Simulation summary

compound & symmetry & case & method & remark & top zone-centre optical mode [cm-1] \\
\hline
YAuSi & #194 & - & HSE & without LO-TO splitting & 324 \\
HfZrSi2 & P4/mmm & +1% uniaxial strain along [100] & r²SCAN & without LO-TO splitting & 357 \\
Bi6TeO12 & R-3 & - & GGA-PBEsol & without LO-TO splitting & 660 \\
Cs2HgSnS4 & #5 & - & MACE-MPA-0 (machine-learned potential) & without LO-TO splitting & 334 \\
Sn7S2SeTe4 & R3m & - & SevenNet-l3i5 (machine-learned potential) & without LO-TO splitting & 189 \\
Ba6Mo2N6O & #148 & - & GGA-PBEsol & without LO-TO splitting & 837 \\
Ti2AuAl & #139 & - & MACE-MPA-0 (machine-learned potential) & without LO-TO splitting & 270 \\
MnInSi & #62 & - & MACE-MPA-0 (machine-learned potential) & doubtful: it relaxed to a cell whose proportions differ from the given one's by over 8%; without LO-TO splitting & 328 \\
PbB2Te4 & #97 & - & r²SCAN & without LO-TO splitting & 637 \\
Mg3Hg3S4Se2 & #156 & - & r²SCAN & without LO-TO splitting & 364 \\
Ga2TaSbO8 & #65 & - & GGA-PBEsol & without LO-TO splitting & 818 \\
Cd5HgSe4Te2 & #156 & - & SOGGA & without LO-TO splitting & 193 \\
In2ScAl5N8 & Cm & - & r²SCAN & without LO-TO splitting & 803 \\
indium fluoride (InF3) & #167 & (0001)-plane biaxial strain: -0.75% & GGA-PBEsol & without LO-TO splitting & 580 \\
CsTlNaYCl6 & #216 & - & PET-OMAD-S (machine-learned potential) & without LO-TO splitting & 291 \\
Pb2Hg3SSe4 & #160 & - & MACE-MPA-0 (machine-learned potential) & without LO-TO splitting & 265 \\